Computed values

H interstitial in amorphous In-W-O (In:W = 14:1), 156-atom sample no. 2, Fermi level at the conduction band minimum, against ½H2 | DD-PBE0 (remark: a learned potential made the glass; not checked against measurements; includes a lasting rearrangement of the glass) | formation energy at the most stable site (charge -1, as a hydroxyl beside two trapped electrons) -0.14 eV